1. Ba1 Be1 O2 (space group R-3c, rhombohedral): r2SCAN formation energy -2.91 eV/atom